GaAlSb2 [F-43m] / DFT-PBEsol / calculated electronic band gap 0.26 eV
trigonal Hg1 S6 Zn5 [#156] / PET-OMat-S (machine-learned potential) / formation energy from the elements -0.68 eV/atom